Simulation summary

Task: estimate the r2SCAN+D3(BJ)-ATM result for Sr4AsBiO (I4mm).
Answer: formation energy -1.82 eV/atom

Task: estimate the HSE06 result for AuPd2 (I4/mmm) (remark: without LO-TO splitting).
Answer: highest optical phonon frequency at Γ 182 1/cm

Q: What does LDA give for FeMn2CrZr2 (C2/m) (remark: doubtful: it includes the strain energy of another functional's geometry)?
A: The formation energy is -0.01 eV/atom.

Task: estimate the r²SCAN result for Al3CuTi4 (P4/mmm).
Answer: calculated VBM–CBM gap 0.00 eV

Task: estimate the PET-OMAD-S (machine-learned potential) result for ZnPb3Te4 (C2/m).
Answer: formation energy -0.30 eV/atom

Q: What does HSE06 give for CdAg2GeSeTe3 (Cm) (+2% uniaxial strain parallel to [100])?
A: The calculated direct band gap is 0.602 eV, the E_strained − E_unstrained is 1.608 meV/atom and the uniaxial stress (tension positive) is 0.850 GPa.

Q: What does HISS+SOC give for SnHgCuAuS4 (I-4)?
A: The electron effective mass m* is 0.12 m_e.

Q: What does PBEsol give for Ge4RuP4 (P1)?
A: The orientationally averaged effective hole mass (harmonic average) is 1.152 m_e, the arithmetic mean of the Voigt and Reuss shear moduli is 77.39 GPa, the modulus of elasticity (Hill average) is 189.2 GPa, the Hill-averaged Poisson ratio is 0.222 and the longitudinal wave speed cL in a polycrystal is 6.387 km/s.